Simulation summary

PBEsol predicts that SrCaNCl (space group P$\bar{6}$m2, No. 187) has a shear sound speed (polycrystalline) of 3.092 km/s and a θ$_D$ from elastic constants of 374.2 K.

PET-MAD-S 1.6 (machine-learned potential) predicts that Ga$_3$AlNSb$_2$As (space group Pm, No. 6) has a shear sound speed (polycrystalline) of 2.580 km/s and a θ$_D$ from elastic constants of 306.4 K.